Computed values

Q: What does r2SCAN+rVV10 give for La2Ge2Br [I41/amd]?
A: The atomic volume is 28.7 A^3/atom.

Task: estimate the r2SCAN result for In2Se2S [I41md].
Answer: atomic volume 34.0 A^3/atom

Q: What does r2SCAN+rVV10 give for Tl4SrV2O8 [Pnnm]?
A: The atomic volume is 18.0 A^3/atom.

Task: estimate the r2SCAN result for NaCa3N [R3m].
Answer: atomic volume 29.8 A^3/atom